Calculated properties

Ba3W2O9 (R-3c), antimony replacing tungsten (Sb_W), on 1 of 4 sublattice sites by r²SCAN+rVV10 => M_tot per cell 1 μ_B, highest spin moment of any atom 0.154 μ_B
BaSr2MoN4 (Pmn21), oxygen replacing nitrogen (O_N) (site 1 of 3), on 1 of 16 sublattice sites by PBEsol => M_tot per cell 0.968 μ_B, highest spin moment of any atom 0.150 μ_B
titanium disulfide (TiS2) (I41/amd), ruthenium replacing titanium (Ru_Ti), on 1 of 8 sublattice sites by PBEsol (remark: doubtful) => M_tot per cell 0.223 μ_B, highest spin moment of any atom 0.140 μ_B
lanthanum tantalate (LaTaO4) (Cmc21), tellurium replacing tantalum (Te_Ta), doped with 12.5% tellurium by r²SCAN => M_tot per cell 1 μ_B, highest spin moment of any atom 0.148 μ_B
Cs4FeO3 (P-1), gold replacing iron (Au_Fe), on 1 of 4 sublattice sites by MS-PBEl => M_tot per cell 11 μ_B, highest spin moment of any atom 3.398 μ_B
WMoS3Se (Pmc21), antimony replacing sulfur (Sb_S) (site 3 of 3), on 1 of 12 sublattice sites by r²SCAN+D3(BJ) (remark: doubtful: the moment doesn't fit the electron count, so bands are partly filled on this k-mesh) => M_tot per cell 0.885 μ_B, highest spin moment of any atom 0.153 μ_B
InAl3As2Sb2 (R3m), neutral antimony on the indium site (Sb_In), supercell of 32 atoms by TASK => M_tot per cell 0.000 μ_B, highest spin moment of any atom 0.000 μ_B
ramsdellite TiO2 (Pnma), W substituting for Ti, 1 in 8 by AM05 (remark: doubtful: the moment doesn't fit the electron count, so bands are partly filled on this k-mesh) => M_tot per cell 1.68 μ_B, highest spin moment of any atom 0.773 μ_B
sodium tetrabromogallate (NaGaBr4) (Pnma), selenium replacing bromine (Se_Br) (site 1 of 3), on 1 of 16 sublattice sites by PBEsol => M_tot per cell 1 μ_B, highest spin moment of any atom 0.515 μ_B
zinc-blende ZnS, chromium replacing zinc (Cr_Zn), on 1 of 16 sublattice sites by r²SCAN => M_tot per cell 4 μ_B, highest spin moment of any atom 3.483 μ_B
Zr2CoS4 (Cm), P substituting for S (site 4 of 4), 12.5% P by HSEsol => M_tot per cell 3.006 μ_B, highest spin moment of any atom 1.869 μ_B
K2NaI3 (Immm), neutral Na vacancy, 30-atom cell by TM (remark: doubtful) => M_tot per cell 0.498 μ_B, highest spin moment of any atom 0.050 μ_B